DFT results

Sn4PbS5 (I4/mmm)
functional: optB88-vdW
remark: without LO-TO splitting
highest zone-center phonon: 213 cm⁻¹

Bi2Ag (I4/mmm)
functional: r2SCAN+D3(BJ)
density of states within about 0.2 eV of the Fermi level: 0.505 states/eV per atom
mean Fermi velocity: 9.597 10⁵ m/s